DFT (r2SCAN) predicts that Si<sub>3</sub>Ge (space group P-4m2) with 4.17% of the Si atoms replaced by Tl (1.5×10²¹ cm⁻³) (ordered alloy, neutral dopant supercell, mm2 site bonded to 2 Si and 2 Ge, cell not relaxed after doping (undoped r2SCAN lattice), no spin-orbit) (remark: the same calculation in HSE06 missed its lab check; another form is close in energy, and other methods may prefer it) has a calculated carrier-induced bandgap shift at matched hole density (undoped host, uniform neutralising background) of 0.032 eV, a hole effective mass from the plasma frequency (undoped host in jellium, same p) of 0.376 m_0 and a bare plasma energy of the undoped host with the same number of holes in jellium of 2.35 eV. TASK on r2SCAN geometries predicts that MgZnO2 (Pmc21) with In on 12.5% of the Zn sites (2.6×10²¹ cm⁻³) (ordered alloy, periodic array of neutral dopants, at the undoped r2SCAN lattice, no spin-orbit coupling) (remark: the same calculation in HSE06 missed its lab check) has a calculated ΔE<sub>g</sub> (undoped host, same electron density, jellium background) of -0.184 eV, an upward shift of the absorption onset energy (pristine host, same electron density, uniform neutralising background) of 1.350 eV, an electron optical mass in the jellium-doped pure host at equal carrier density of 0.593 m_0 and a bare plasma frequency ω<sub>p</sub> of the dopant-free host with equally many electrons in jellium of 2.48 eV. HSE06 on r2SCAN geometries predicts that In2O3 (Ia-3) with Br on 4.17% of the O sites (1.9×10²¹ cm⁻³) (periodic array of neutral dopants, at the undoped r2SCAN lattice, no spin-orbit coupling) (remark: this method missed its lab check) has a calculated ΔE<sub>g</sub> (undoped host, same electron density, jellium background) of -0.203 eV, an upward shift of the absorption onset energy (pristine host, same electron density, uniform neutralising background) of 1.597 eV, an electron optical mass in the jellium-doped pure host at equal carrier density of 0.428 m_0 and a bare plasma frequency ω<sub>p</sub> of the dopant-free host with equally many electrons in jellium of 2.48 eV. HSE06 on r2SCAN geometries predicts that GaAlAs<sub>2</sub> (space group P-4m2) with 6.25% of the As atoms replaced by Se (1.4×10²¹ cm⁻³) (neutral dopants arranged periodically in an ordered alloy, fixed undoped r2SCAN cell, without spin-orbit interaction) (remark: this method missed its lab check) has a calculated ΔE<sub>g</sub> (undoped host, same electron density, jellium background) of -0.018 eV. LAK on r2SCAN geometries gives hydrogen-doped Ga<sub>2</sub>O<sub>3</sub> in the α (R-3c) phase (H on 2.08% of O sites, 1.3×10²¹ H atoms per cm³) (neutral dopants on a regular lattice, r2SCAN cell of the dopant-free crystal, SOC off) (remark: the same calculation in HSE06 missed its lab check) a calculated ΔE<sub>g</sub> (undoped host, same electron density, jellium background) of -0.014 eV, an electron optical mass in the jellium-doped pure host at equal carrier density of 0.438 m_0 and a bare plasma frequency ω<sub>p</sub> of the dopant-free host with equally many electrons in jellium of 2.02 eV.